Computed values

We ran r2SCAN meta-GGA on non-crystalline Ni50W30B20 (remark: a learned potential made the glass; this method failed its lab check) and found that its thermal conductivity κ at 600 K is 9.99 W/m-K.

When amorphous Mo59Nb25Ti16 is calculated with r2SCAN meta-GGA (remark: a learned potential made the glass; some cells are partly ordered; this method failed its lab check), the thermal conductivity κ at 100 K is 2.79 W/m-K, the thermal conductivity κ at 150 K is 3.99 W/m-K, the thermal conductivity κ at 200 K is 5.14 W/m-K, the thermal conductivity κ at 250 K is 6.27 W/m-K, the thermal conductivity κ at 400 K is 9.64 W/m-K and the thermal conductivity κ at 500 K is 11.9 W/m-K.

We ran r2SCAN meta-GGA on amorphous Ni50B33Mo17 (remark: a learned potential made the glass; this method failed its lab check) and found that its thermal conductivity κ at 600 K is 10.0 W/m-K.

When non-crystalline Ca68Ti20Mg12 is calculated with r2SCAN meta-GGA (remark: a learned potential made the glass; the alloy has partly unmixed; this method failed its lab check), the thermal conductivity κ at 600 K is 14.3 W/m-K.